First-principles data

Compound	Method	Remark	ETS for penetration vs. adatom on the pristine sheet [eV]
isolated Re atom on suspended single-layer h-BN with a V_B defect whose 3 nearest-neighbour atoms are replaced by O	RPBE on r²SCAN+rVV10 geometries	the same calculation in r2SCAN+rVV10 missed its lab check; the top is a crossing of two electronic states	1.97